Computed values

[harmonic transition-state theory on RPBE//rev-vdW-DF2] surface reaction HCN_ads → CH_ads + N_ads on single-crystal Cu(111): log10 of the reverse rate constant in s⁻¹ at 300 °C, per site at unit coverages = 7.8, log10 of the reaction probability per incident gas molecule at 300 °C = -27.9
[harmonic transition-state theory on RPBE//rev-vdW-DF2] surface reaction HCl_ad → Cl_ad + H_ad on the mixed Ru–Si termination of RuSi(110) (structure type CsCl): log10 of the reverse rate constant in s⁻¹ at 300 °C, per site at unit coverages = 6.8, log10 of the reaction probability per incident gas molecule at 300 °C = -4.5
[harmonic transition-state theory on optB88-vdW//rev-vdW-DF2] scission of surface-bound Zn(C2H5)Cl into surface-bound ZnCl and C2H5 on Mo(110) (remark: the same calculation in rev-vdW-DF2 missed its lab check on barriers; only an estimate, as no saddle converged; a reactant or product has no intact minimum): log10 of the reverse rate constant in s⁻¹ at 300 °C, per site at unit coverages = -7.2
[harmonic transition-state theory on optB88-vdW//rev-vdW-DF2] ligand dissociation step Al(CH3CH(CH2)CH3)Br_ads → AlBr_ads + CH3CH(CH2)CH3_ads on the Al-terminated Al3Ta(110) slab (remark: the same calculation in rev-vdW-DF2 missed its lab check on barriers; the surface itself rearranges): log10 of the reverse rate constant in s⁻¹ at 300 °C, per site at unit coverages = 8.0
[harmonic transition-state theory on optB88-vdW//rev-vdW-DF2] AlFI* → AlF* + I* on Al/Co-terminated CoAl(110) (remark: the same calculation in rev-vdW-DF2 missed its lab check on barriers): log10 of the reverse rate constant in s⁻¹ at 300 °C, per site at unit coverages = 9.7
[harmonic transition-state theory on optB88-vdW//rev-vdW-DF2] reaction Ru(EtCp)(dmpd)* + O* → Ru(CH3C(CH)CHC(CH2)CH3)(EtCp)* + OH* on Ru(10-15), dmpd: 2,4-dimethylpentadienyl (remark: the same calculation in rev-vdW-DF2 missed its lab check on barriers): log10 of the reverse rate constant in s⁻¹ at 300 °C, per site at unit coverages = 1.8
[harmonic transition-state theory on rev-vdW-DF2] dissociation of adsorbed SiCl3OC(CH3)(CHC(CH3)(O)) into adsorbed acetylacetonate (acac) and adsorbed SiCl3 on the Ni/Si-terminated (111) surface of NiSi, acac: acetylacetonate (remark: this method missed its lab check on barriers; only an estimate, as no saddle converged): log10 of the reverse rate constant in s⁻¹ at 300 °C, per site at unit coverages = -4.5, log10 of the reaction probability per incident gas molecule at 300 °C = 0.0
[harmonic transition-state theory on RPBE//rev-vdW-DF2] reaction TiCl4* + Si* → TiCl3* + SiCl* on Si-terminated TiSi(210) (axes b < c < a): log10 of the reverse rate constant in s⁻¹ at 300 °C, per site at unit coverages = 4.8